At the r2SCAN + Boltzmann transport with a constant mean free path level, orthorhombic PdSn4 (space group Ccce) (crystal structure from r2SCAN, cell edges c, a, b in order of increasing length) (remark: this method missed its lab check; the mean Hall coefficient's sign depends on the scattering that is assumed; the bands' parts of the mean Hall coefficient nearly cancel, so unequal scattering could change even its sign) shows an ordinary weak-field Hall coefficient at 295 K (negative if electron-like) (field along a) of -3.25 ×10⁻¹⁰ m³/C, an ordinary weak-field Hall coefficient at 295 K (negative if electron-like) (field along b) of 1.83 ×10⁻¹⁰ m³/C, an ordinary weak-field Hall coefficient at 295 K (negative if electron-like) (field along c) of -1.51 ×10⁻¹⁰ m³/C and an ordinary weak-field Hall coefficient at 295 K (negative if electron-like) (averaged over directions) of -0.977 ×10⁻¹⁰ m³/C. At the PBEsol + Boltzmann transport with a constant mean free path level, orthorhombic SrIrIn4 (space group Pmma) (crystal structure from r²SCAN, cell edges b, c, a in order of increasing length) (remark: the same calculation in r2SCAN missed its lab check) shows an ordinary weak-field Hall coefficient at 295 K (negative if electron-like) (field along a) of 8.57 ×10⁻¹⁰ m³/C, an ordinary weak-field Hall coefficient at 295 K (negative if electron-like) (field along b) of 8.24 ×10⁻¹⁰ m³/C, an ordinary weak-field Hall coefficient at 295 K (negative if electron-like) (field along c) of 9.54 ×10⁻¹⁰ m³/C and an ordinary weak-field Hall coefficient at 295 K (negative if electron-like) (averaged over directions) of 8.79 ×10⁻¹⁰ m³/C. At the HSE06 + Boltzmann transport with a constant relaxation time level, rocksalt hafnium mononitride (space group Fm-3m) (crystal structure from r2SCAN) (remark: the same calculation in r2SCAN missed its lab check on Hall coefficients for a constant mean free path) shows an ordinary weak-field Hall coefficient at 295 K (negative if electron-like) of -1.23 ×10⁻¹⁰ m³/C. At the r2SCAN + Boltzmann transport with a constant relaxation time level, InTaSe2 (space group P-6m2) (r2SCAN structure) (remark: this method missed its lab check on Hall coefficients for a constant mean free path; the lattice has imaginary phonons at 295 K in one or more functionals; a component's sign depends on the scattering that is assumed) shows an ordinary weak-field Hall coefficient at 295 K (negative if electron-like) (field along a) of 3.53 ×10⁻¹⁰ m³/C, an ordinary weak-field Hall coefficient at 295 K (negative if electron-like) (field along c) of -3.15 ×10⁻¹⁰ m³/C and an ordinary weak-field Hall coefficient at 295 K (negative if electron-like) (averaged over directions) of 1.31 ×10⁻¹⁰ m³/C. At the PBEsol + Boltzmann transport with a constant relaxation time level, hexagonal BaCdGe (space group P63/mmc) (crystal structure from r2SCAN) (remark: the same calculation in r2SCAN missed its lab check on Hall coefficients for a constant mean free path; the mean Hall coefficient's sign depends on the scattering that is assumed; so anisotropic that a polycrystal's value can lie far from the mean) shows an ordinary weak-field Hall coefficient at 295 K (negative if electron-like) (field along a) of 79.9 ×10⁻¹⁰ m³/C, an ordinary weak-field Hall coefficient at 295 K (negative if electron-like) (field along c) of 238 ×10⁻¹⁰ m³/C and an ordinary weak-field Hall coefficient at 295 K (negative if electron-like) (averaged over directions) of 133 ×10⁻¹⁰ m³/C. At the PBEsol + Boltzmann transport with electron-phonon scattering level, cubic Li2MgPb (space group Fm-3m) (remark: the same calculation in r2SCAN missed its lab check on Hall coefficients for a constant mean free path; may not be converged; the functionals disagree on the Hall coefficient's sign) shows an ordinary weak-field Hall coefficient at 295 K (negative if electron-like) of -0.278 ×10⁻¹⁰ m³/C and a phonon-limited Hall mobility at 295 K of 1.6 cm²/(V s). At the PBEsol + Boltzmann transport with a constant relaxation time level, Ta (space group Im-3m) (r2SCAN structure) (remark: the same calculation in r2SCAN missed its lab check on Hall coefficients for a constant mean free path) shows an ordinary weak-field Hall coefficient at 295 K (negative if electron-like) of 0.762 ×10⁻¹⁰ m³/C. At the PBEsol + Boltzmann transport with a constant mean free path level, Nb4CuSi (space group P4/mcc) (r2SCAN structure) (remark: the same calculation in r2SCAN missed its lab check; the mean Hall coefficient's sign depends on the scattering that is assumed; so anisotropic that a polycrystal's value can lie far from the mean) shows an ordinary weak-field Hall coefficient at 295 K (negative if electron-like) (field along a) of -0.167 ×10⁻¹⁰ m³/C, an ordinary weak-field Hall coefficient at 295 K (negative if electron-like) (field along c) of 2.96 ×10⁻¹⁰ m³/C and an ordinary weak-field Hall coefficient at 295 K (negative if electron-like) (averaged over directions) of 0.876 ×10⁻¹⁰ m³/C.